Sn2Si3Ge5 (space group R3m), +0.75% shear strain between [0001] and [1-100] by DFT (LDA) => computed energy gap 0.00 eV
In₃NbO₄ (space group Imm2) by DFT (PBEsol) => computed energy gap 1.23 eV
CaPb₄S₂Se₃ (space group Cm) by sX-LDA => computed energy gap 1.24 eV
Cd4SSe3 (space group Pm), +0.8% biaxial strain in the (001) plane by r2SCANh => computed energy gap 1.66 eV
CrPt2Ni2 (space group C2/m) by DFT (r2SCAN) (remark: not the ground state) => computed energy gap 0.00 eV
La2CuAl3 (space group P3m1) by SG4 => computed energy gap 0.00 eV
Ca₂GaGe₂Rh₆Sn (space group P6̄m2) by hybrid DFT (HSE06) => computed energy gap 0.00 eV
AgCuSiTe₄Zn (space group I4̄) by hybrid DFT (HSE06) => computed energy gap 0.95 eV
Ba₂BrN₂ (space group C2/c), -1.6% axial strain in the [100] direction by DFT (PBEsol) => computed energy gap 0.00 eV
CSi₅ (space group P3m1), +1.6% (0001) biaxial strain by DFT (LDA) => computed energy gap 0.00 eV
BrF₂IO₂Sn₄ (space group Cmm2) by hybrid DFT (HSE06) => computed energy gap 2.32 eV
Ag₂Al₃PdZr₃ (space group P6̄2m), with the lattice vectors of Zr₃Rh₂PdAl₃ by HSEsol => computed energy gap 0.00 eV